Computed values

Ir(CH2CHCH2)(CO)3 adsorbed on Ir(111) precovered with 3.1 CH2CHCH2 per nm², 1.61 nm² cell by rev-vdW-DF2 (remark: this method missed its lab check on clean surfaces; a bond is so stretched that an adsorbate may be little more than its pieces; a ligand is bound by another atom than usual) -> adsorption energy (negative if bound) -3.06 eV
octafluorocyclobutane adsorbed on Si(111), with one CH3 on each top Si atom, coverage 0.87 per nm², intact by rev-vdW-DF2//r2SCAN+rVV10 (remark: not checked against measurements) -> adsorption energy (negative if bound) -0.23 eV
Rh(MeCp)(chd) adsorbed on Rh(211) precovered with 7.9 O per nm², 1.78 nm² cell, chd: 1,3-cyclohexadiene by r2SCAN+rVV10//rev-vdW-DF2 (remark: the same calculation in rev-vdW-DF2 missed its lab check on clean surfaces; the layer rearranges into a higher form than its reference, and a lower one may exist; an adsorbate's ring lies on the surface, and has nearly left its metal; the slab's lower magnetic state isn't used) -> adsorption energy (negative if bound) -1.67 eV
CF4/GaN(0001) with NH2 and NH3 on the top-layer Ga atoms in a 3:1 ratio, coverage 0.95 per nm², intact by rev-vdW-DF2//r2SCAN+rVV10 (remark: not checked against measurements; the slab has an unscreened polarization field) -> adsorption energy (negative if bound) -0.15 eV
Ru(CH3)Cp(CO)2 adsorbed on Ru(0001) precovered with 10.1 O per nm², 1.59 nm² cell by r2SCAN+rVV10//rev-vdW-DF2 (remark: the same calculation in rev-vdW-DF2 missed its lab check on clean surfaces) -> adsorption energy (negative if bound) -1.83 eV
Al(C2H5)3 on Al3Ti(110) with Al termination and an Br precoverage of 7.1 per nm², 1.4 nm² cell by r2SCAN+rVV10//rev-vdW-DF2 (remark: the same calculation in rev-vdW-DF2 missed its lab check on clean surfaces; the surface itself rearranges; the layer has a lower arrangement that the search missed; the search may have missed a lower arrangement of the layer; may include a further rebuilding of the surface) -> adsorption energy (negative if bound) -0.77 eV
AlH(CH3)2 adsorbed on the Al-terminated (100) face of RuAl after preadsorption of 1.9 PF3 species per nm², 1.07 nm² cell by rev-vdW-DF2 (remark: this method missed its lab check on clean surfaces; it may split as it lands) -> adsorption energy (negative if bound) -2.16 eV, change in adsorption energy from the clean surface (positive if weaker) -0.17 eV
CoCl2(ads) on (Co,Si)-terminated CoSi(100) with Cl preadsorbed at 8.5 nm⁻², 1.17 nm² cell by r2SCAN+rVV10//rev-vdW-DF2 (remark: the same calculation in rev-vdW-DF2 missed its lab check on clean surfaces; the surface itself rearranges; the energy of spin polarization is rev-vdW-DF2's; the layer rearranges into a higher form than its reference, and a lower one may exist; an adsorbed state may be short-lived; the slab's lower magnetic state isn't used) -> adsorption energy (negative if bound) -0.09 eV, change in adsorption energy from the clean surface (positive if weaker) 3.35 eV
acetic acid adsorbed on graphite(0001), coverage 0.77 per nm², intact by r2SCAN+rVV10 -> adsorption energy (negative if bound) -0.36 eV
SiMe2(NMe2)2 adsorbed on fluorinated bixbyite In2O3(111), with 3.4 bridging F per nm², coverage 0.56 per nm², intact by r2SCAN+rVV10 (remark: not checked against measurements; a bond of the surface opens) -> adsorption energy (negative if bound) -1.53 eV
CH3CH(CH3)OH on Mo(110) with 3.6 preadsorbed PF3 per nm², 1.12 nm² cell by optB88-vdW//rev-vdW-DF2 (remark: the same calculation in rev-vdW-DF2 missed its lab check on clean surfaces) -> adsorption energy (negative if bound) -1.54 eV, change in adsorption energy from the clean surface (positive if weaker) -0.46 eV
NiCp(NO) adsorbed on Al/Ni-terminated NiAl(110) precovered with 6.4 CH3 per nm², 0.94 nm² cell by optB88-vdW//rev-vdW-DF2 (remark: the same calculation in rev-vdW-DF2 missed its lab check on clean surfaces) -> adsorption energy (negative if bound) -1.90 eV, change in adsorption energy from the clean surface (positive if weaker) 0.33 eV
Ti(CH3CH(CH3)O)4 adsorbed on Si-terminated C54-TiSi2(111) precovered with 3.3 N(CH3)2 per nm², 1.82 nm² cell by rev-vdW-DF2 (remark: this method missed its lab check on clean surfaces) -> adsorption energy (negative if bound) -0.86 eV
Si3H8 adsorbed on Si-terminated MnP-type RhSi(011) (axes b < a < c) precovered with 4.4 PF3 per nm², 1.58 nm² cell by optB88-vdW//rev-vdW-DF2 (remark: the same calculation in rev-vdW-DF2 missed its lab check on clean surfaces; it may split as it lands) -> adsorption energy (negative if bound) -0.57 eV
NiCp(NO) adsorbed on Ni-terminated δ-Ni2Si(100) (axes b < a < c) precovered with 15.3 Si per nm², 1.05 nm² cell by rev-vdW-DF2 (remark: this method missed its lab check on clean surfaces) -> adsorption energy (negative if bound) -2.56 eV
CF2O* on Pt(111) by r2SCAN+rVV10//rev-vdW-DF2 (remark: the same calculation in rev-vdW-DF2 missed its lab check) -> adsorption energy (negative if bound) -0.31 eV, formation energy (against H2O(g), CH4(g), HF(g) and H2(g)) 2.69 eV